According to HSE06 ΔSCF on r2SCAN geometries, an In atom (neighbours O at 2.04, 2.16, 2.19, 2.23, 2.24 and 2.63 Å; nearest metal In at 3.22 Å; 2.28 Å from the defect) at interstitial H (charge +1; as a hydroxyl; nearest metals In at 2.3 Å, Zn at 2.4 Å, Zn at 2.4 Å, Ga at 2.7 Å and In at 2.8 Å) in amorphous InGaZnO4 (cooled at 3 K/ps) (remark: not checked against measurements; a learned potential made the glass; includes a lasting rearrangement of the glass; without the cell's charged background, about 0.2 eV higher per unit of positive charge) has an In 3d binding energy relative to the average for indium in the defect-free film of -0.05 eV.
According to r2SCAN ΔSCF, an In atom (neighbours O at 2.11, 2.14, 2.20, 2.21, 2.22 and 2.28 Å; nearest metal In at 3.17 Å) in a-In-Zn-O (cation ratio In:Zn = 2:1) (defect-free quenched configuration #2) (remark: not checked against measurements; a learned potential made the glass) has an In 3d binding energy relative to the average for indium in the defect-free film of 0.04 eV.